DFT results

Ba2CuO3 (space group Immm) / GAM / electronic DOS in a window of about ±0.2 eV centered on the Fermi energy: 0.145 states/eV per atom
Hf3Pd2Al3 (space group P-62m), -3% uniaxial strain along [1-100] / HSE12s / electronic DOS in a window of about ±0.2 eV centered on the Fermi energy: 0.445 states/eV per atom / E_strained − E_unstrained: 5.911 meV per atom / axial stress under uniaxial loading (tensile positive): -3.469 GPa
TaAu3 (space group I4/mmm) / r2SCAN+SOC / electronic DOS in a window of about ±0.2 eV centered on the Fermi energy: 0.343 states/eV per atom / mean Fermi velocity ⟨v_F⟩: 5.627 10⁵ m/s
Y₂WMoSi₂C (space group Cm), +1% uniaxial strain along [001] / HSE / electronic DOS in a window of about ±0.2 eV centered on the Fermi energy: 0.148 states/eV per atom
Rh3Co2 (space group Cmmm) / BEEF-vdW / electronic DOS in a window of about ±0.2 eV centered on the Fermi energy: 1.373 states/eV per atom / spin polarization near the Fermi level: 1.72 % / maximum atom-resolved spin moment: 1.900 μB
Mo₆SnGa (space group P4/mmm) / r²SCAN / electronic DOS in a window of about ±0.2 eV centered on the Fermi energy: 0.811 states/eV per atom / Hill shear modulus: 54.30 GPa / aggregate Young's modulus Y (VRH): 150.9 GPa / elastic modulus C11: 370.8 GPa / elastic modulus C12: 103.1 GPa / elastic modulus C13: 209.6 GPa
cubic perovskite calcium ruthenium trioxide / SCAN+rVV10 / electronic DOS in a window of about ±0.2 eV centered on the Fermi energy: 0.201 states/eV per atom / spin polarization near the Fermi level: -96.19 % / maximum atom-resolved spin moment: 1.377 μB
PtAg₃Cu₄ (space group Pmm2), +1% biaxial strain in the (100) plane / GGA-PBEsol / electronic DOS in a window of about ±0.2 eV centered on the Fermi energy: 0.247 states/eV per atom / E_strained − E_unstrained: 1.052 meV per atom / average in-plane stress (tensile positive): 1.354 GPa
Sc2V3Rh (space group R-3m) / GGA-PBEsol / electronic DOS in a window of about ±0.2 eV centered on the Fermi energy: 1.575 states/eV per atom / Hill shear modulus: 26.29 GPa / aggregate Young's modulus Y (VRH): 74.40 GPa / elastic modulus C11: 170.5 GPa / elastic modulus C12: 127.9 GPa / elastic modulus C13: 130.7 GPa
fluorite-type germania / AM05 / electronic DOS in a window of about ±0.2 eV centered on the Fermi energy: 0.106 states/eV per atom
AgCo₃Al₄ (space group P4/mmm) / vdW-DF3-opt1 / electronic DOS in a window of about ±0.2 eV centered on the Fermi energy: 0.488 states/eV per atom
VCd₃ (space group Pm-3m), -1.5% uniaxial strain along [110], other dimensions held / GGA-PBEsol (remark: not the ground state; doubtful: the cells may be in different spin or electronic states, so their differences needn't come from the stated change) / electronic DOS in a window of about ±0.2 eV centered on the Fermi energy: 0.661 states/eV per atom / mean Fermi velocity ⟨v_F⟩: 2.960 10⁵ m/s / maximum atom-resolved spin moment: 0.000 μB / E_strained − E_unstrained: -10.67 meV per atom / axial stress under uniaxial loading (tensile positive): -0.055 GPa
MgPd₄Ag₄ (space group I4/mmm), -3% biaxial strain in the (110) plane / r²SCAN / electronic DOS in a window of about ±0.2 eV centered on the Fermi energy: 0.332 states/eV per atom / E_strained − E_unstrained: 13.11 meV per atom / average in-plane stress (tensile positive): -4.809 GPa
Ni7Cu2 (space group C2/m), on the lattice of Pd7Cu2 / AM05 / electronic DOS in a window of about ±0.2 eV centered on the Fermi energy: 2.023 states/eV per atom / spin polarization near the Fermi level: -79.94 % / maximum atom-resolved spin moment: 0.675 μB
Mg₃Y₄Ag (space group P4/mmm), -0.5% biaxial strain in the (110) plane / r²SCAN / electronic DOS in a window of about ±0.2 eV centered on the Fermi energy: 0.971 states/eV per atom / E_strained − E_unstrained: 0.407 meV per atom / average in-plane stress (tensile positive): -0.528 GPa
Ta2Zn3Al3 (space group Pmmm), on the lattice of Hf2Zn3Al3 / GGA-PBEsol / electronic DOS in a window of about ±0.2 eV centered on the Fermi energy: 0.366 states/eV per atom